Computed values

(101) face of alpha-cristobalite SiO2 carrying 4.9 hydroxyls per square nanometre as single silanols, surface O atom (bonded to H and Si, and to Mg of the adsorbate; donating an H bond to Cl; level with the adsorbate-free surface's top heavy atom; one of 2 alike) beside the adsorbed product of the step Mg-O-H* + HfCl4 → Mg-O-HfCl3* + HCl (earlier: MgCp2 binds at O-H and loses Cp as CpH, then H2O replaces the grafted group's Cp with OH, releasing CpH), coverage 0.61 per nm² | PBEsol ΔSCF on r2SCAN+rVV10 geometries (remark: its lab check passed, but had no case like this; the product may have lower forms) | binding energy Eb of the oxygen 1s level with respect to the vacuum level of the surface without adsorbates (calibrated to one measured line): 539.02 eV | oxygen 1s core-electron binding energy shift (ΔCEBE) from the same level in the substrate: 1.08 eV
Ru(0001) (clean surface), C atom (in C14H16Ru; bonded to 2 H and 2 C; one of 2 alike) of reacted Ru(EtCp)2 (split into C14H16Ru (on Ru) and 2 × H (on Ru)), coverage 0.99 per nm² | RPBE ΔSCF on r2SCAN+rVV10 geometries (remark: not checked against measurements; other products may be lower; the hole is probably overscreened in this small cell; a charge-transfer final state, so the main line may lie higher) | core-level C 1s binding-energy shift (relative to C bonded to 2 H and 2 C in gaseous Ru(EtCp)2, after adding the adsorbate-free surface's work function): 0.22 eV
HfO2 (Pca21), B on O's site, on the 4a site with 3 Hf + 1 O neighbours at a mean 2.21 Å | DD-RSH-CAM (remark: a charge may not be stable) | (+3/+2) defect level above the top of the valence band: 4.55 eV | (+3/+2) defect level below the bottom of the conduction band: 2.55 eV | (+2/+1) defect level above the top of the valence band: 4.66 eV | (+2/+1) defect level below the bottom of the conduction band: 2.44 eV | (+1/0) defect level above the top of the valence band: 4.85 eV | donor ionization energy (+1/0): 2.25 eV
amorphous In-Zn mixed oxide with a molar In-to-Zn ratio of 5:1, H on metal at an O vacancy holding one H (charge +1) | HSE06 on r2SCAN geometries (remark: such values missed their lab check, which had only other elements; a learned potential made the glass) | site-averaged ²H NMR quadrupolar coupling magnitude C_Q (6 sites): 0.052 MHz | smallest ²H NMR quadrupolar coupling magnitude C_Q in a set of 6 sites: 0.040 MHz | unsigned quadrupolar coupling C_Q of the ²H nucleus, greatest value among 6 sites: 0.081 MHz | 1σ spread in the magnitude of C_Q(²H) across 6 sites: 0.014 MHz
formation of [MoO3(C2H3O2)2(H2O)]²⁻ from [MoO3(C2H3O2)(OH)]²⁻ and C2H4O2 in aqueous solution, ligand, in any protonation state: acetate | ωB97M-V/C-PCM//B3LYP-D4 with no outer waters (remark: not checked against measurements, and ωB97M-V/SMD's mean absolute error on binding constants is 8.1 log units) | base-10 logarithm of the equilibrium constant at 25 °C: 2.5
silicon, Zn_Si–Sn_Si complex, charge -1, spin 1/2, about C3v symmetry, nucleus: Si with 1 Zn at 2.33 Å and 3 Si at 2.33 to 2.35 Å, 3.83 Å from the atom with the most spin, mean of 3 alike | r2SCAN on HSE06 geometries | Voronoi spin population of the atom: 0.029 electrons
V_O + N near the interface of a-Al2O3 on a-InGaZnO4, 2.4 Å into the amorphous InGaZnO4 from interface 1 | HISS (remark: one site in one model; a nearby site is lower; a lower state of another sort isn't counted; a lower structure may be missing; includes a wider rearrangement of the stack; its depth differs with its charge; not checked against measurements) | ΔE of the passivation reaction with N2 molecules as reference, EF = midgap of a-InGaZnO4 (ΔE < 0 exothermic): 1.63 eV | ΔE of the reaction defect + NH3 → passivated defect + 3/2 H2 at EF = midgap of amorphous InGaZnO4 (ΔE < 0 exothermic): 2.85 eV
monoclinic zirconia, vacancy-mediated N diffusion on the O sublattice, path: the lowest for long-range travel along one line, charge -1 | DFT-r2SCAN (remark: not checked against measurements) | migration barrier Em: 2.71 eV
interstitial H in amorphous In-Ga-Zn oxide (In:Ga:Zn = 4:1:1), 174-atom sample no. 6 | HSE06 (relaxed in HSE06) + transition-state theory with r2SCAN prefactors (remark: a learned potential made the glass; the activation energy is too high, to judge by measurements) | log10 of the defect diffusivity in cm²/s, charge +1, 100 °C: -21.7 | log10 of the defect diffusivity in cm²/s, charge +1, 200 °C: -17.1 | log10 of the defect diffusivity in cm²/s, charge +1, 300 °C: -14.1 | log10 of the defect diffusivity in cm²/s, charge +1, 400 °C: -12.0
the aqueous cleavage of the In-N bond of [In(OH)3-NH2]⁻ (a cluster model of InN in an alkali) by HF2⁻, 3 further explicit waters, etchant at 1 mol/L, a path on which the metal first binds the new group | ωB97M-V/SMD//B3LYP-D4 (remark: this method missed its lab check; the change with temperature is unreliable; continuum solvation is poor at so high a charge; the metal has fewer neighbors than in many solids, so may react far more easily than its film; the metal may hold too few waters; ωB97M-V's barriers on metals are below measured ones) | ΔG‡(80 °C, largest rise from reactants or any earlier minimum): 29.5 kJ mol⁻¹ | log10 of the pseudo-first-order Eyring rate constant per bond in s⁻¹ at 80 °C and 1 mol/L etchant: 8.5
rutile cobalt(II) fluoride | rev-vdW-DF2 (remark: not checked against measurements; open d shells are described poorly without a U) | E_f: -1.8 eV per atom; vs expt.: formation enthalpy = -692 kJ/mol (single crystal, 298 K)
isolated system of one neutral lutetium atom and one neutral osmium atom, lowest electronic state found, relative to the separate atoms | scalar-relativistic LDA (remark: not checked against measurements; lacks spin-orbit coupling, which matters here) | potential energy of interaction with the atoms 1.8 Å apart: -2.170 eV | potential energy of interaction with the atoms 2 Å apart: -4.886 eV
Si3N4/Si(111), mean line of the regular Si atoms inside the Si in a stack | r2SCAN ΔSCF on HSE06 geometries (remark: one small model of the interface) | XPS binding energy of Si 2p with respect to the silicon valence band edge, calibrated to a single experimental line: 99.30 eV
vapor-phase ligand metathesis of MoOCl4 with Si2H6 giving MoH(O)Cl3 and SiH3SiH2Cl | ωB97M-V//ωB97X-D3(BJ) (remark: not checked against measurements) | enthalpy of reaction at 298 K: -45.7 kJ mol⁻¹ | Gibbs free energy of reaction at 100 °C and 1 bar: -58.0 kJ mol⁻¹ | Gibbs free energy of reaction at 200 °C and 1 bar: -61.2 kJ mol⁻¹ | Gibbs free energy of reaction at 300 °C and 1 bar: -64.3 kJ mol⁻¹ | Gibbs free energy of reaction at 400 °C and 1 bar: -67.4 kJ mol⁻¹
Ru_i in a-SiN:H ([H] = 20 at.%), charge +2, Fermi level at mid-gap, mean over cells' lowest sites | DFT-r2SCAN (remark: not checked against measurements; the glass is a bond-switching model; the glass settled further in some cells) | solution energy referenced to bulk Ru: 4.23 eV | incorporation energy relative to an isolated Ru atom: -2.04 eV
the reaction CH4* → CH3* + H* on Ni(111) | harmonic transition-state theory on r2SCAN+rVV10//rev-vdW-DF2 (remark: the same calculation in rev-vdW-DF2 missed its lab check on barriers) | log10 kf(200 °C) in s⁻¹: 3.4 | log10 kf(300 °C) in s⁻¹: 4.7 | log10 kf(400 °C) in s⁻¹: 5.6 | log10 of the reverse rate constant in s⁻¹ at 300 °C, per site at unit coverages: 4.6 | log10 of the reactive uptake coefficient per gas-surface collision at T = 300 °C: -6.5
aluminum nitride, Cl_N defect, charge +2, no free-carrier scattering, 1e20 defects/cm³ | HSE06 (partly with r2SCAN force constants) + T-matrix and Boltzmann transport (remark: the same calculation in r2SCAN missed its lab check on dopants that give free carriers; the defect's scattering is probably a little low) | in-plane (⊥ c) lattice thermal conductivity at room temperature: 171 W/m-K | lattice thermal conductivity along the c axis at room temperature: 161 W/m-K
rhombohedral lanthanum aluminate (R-3c), Pt_Al defect | DFT-HSE06 (remark: this charge state isn't settled) | r_min(Pt–O), charge state q = -3: 1.93 Å | Pt displacement from the ideal lattice site, charge state -3: 1.06 Å
amorphous InGaZnO_x (In/Ga/Zn molar ratio 5/1/6), O atom (bonded to 3 In and 1 Zn; 3.02 Å from the defect) at an O vacancy holding two H (charge +2; as one H on metal and a hydroxyl; the missing O was bonded to 2 In and 1 Ga; nearest metals Ga at 1.7 Å, In at 2.1 Å, Zn at 3.2 Å, In at 3.3 Å and Zn at 3.4 Å) | DFT-r2SCAN (remark: such values missed their lab check; a learned potential made the glass; the sign means little, as η is near 1) | ¹⁷O NMR quadrupolar coupling parameter C_Q: 2.63 MHz | EFG asymmetry parameter η: 0.99
β2(2×4) GaAs (001) slab with an otherwise bare surface, reaction PH3(g) + CH3* → PH2* + CH4(g) (exchange with a surface group; the molecule's H atom bonds to the surface group's C atom, and the rest of the molecule stays on the surface) at a surface Ga atom at the trench's edge, a neighbouring As bears H, 2.55 nm² cell | HSE06-D3(BJ)//r2SCAN+rVV10 (remark: not checked against measurements) | E_ads before reaction (negative = bound): -0.95 eV | reaction energy from separated reactants to separated products: -0.15 eV | ΔE_rxn from the separated reactants to the adsorbed products, prior to desorption: -0.46 eV | energy required to desorb the gaseous product: 0.31 eV
Ta_Mo–H_ad defect pair in a free-standing trigonal-prismatic (2H) MoSe2 monolayer | rev-vdW-DF2 (remark: the same atoms are lower as another defect; not checked against measurements) | formation energy when neutral (from bcc Ta, H2 gas and bcc Mo): 0.32 eV
SiO2 film on the Si(001) substrate in model 2, O vacancy with added H (charge +1; 1.3 Å into the Si from the interface; nearest its centre are Si at 0.9 Å, H at 1.1 Å and O at 1.9 Å) in a stack | PBEsol on HSE06 geometries (remark: atoms' shifts narrowly missed their lab check; one small model of the interface) | initial-state Si 2p binding-energy shift caused by the defect (mean over 2 atoms 3.1 Å from the defect's centre, the highest in value of 3 sorts there): 0.59 eV | O 1s ΔBE due to the defect (initial state, single atom, r = 3.4 Å from the defect centre): 0.46 eV | O 1s ΔBE due to the defect (initial state, single atom, r = 3.6 Å from the defect centre): 0.61 eV | O 1s ΔBE due to the defect (initial state, single atom, r = 3.9 Å from the defect centre): 0.43 eV | Si 2p ΔBE due to the defect (initial state, single atom, r = 3.9 Å from the defect centre): 0.37 eV | Si 2p ΔBE due to the defect (initial state, single atom, r = 4.0 Å from the defect centre): 0.44 eV
gaseous V(OH), name: hydroxovanadium | ωB97M-V//ωB97X-D3(BJ) | weight of V-centered 4s orbitals in the vertical-ionization hole orbital: 71 % | weight of V-centered 3d orbitals in the vertical-ionization hole orbital: 22 % | vacated-MO fraction outside the free atoms' occupied AO shells (vertical ionization): 6 % | RMS radius of the vertically ionized orbital: 1.8 Å
amorphous InGaZnO4 cooled from the melt at 3 K/ps, O atom (bonded to 1 In, 1 Ga and 1 Zn at 1.82 to 2.06 Å), defect-free, quenched sample 2 | r2SCAN with semicore states (remark: such values missed their lab check; a learned potential made the glass) | ¹⁷O NMR quadrupolar coupling parameter C_Q: 3.69 MHz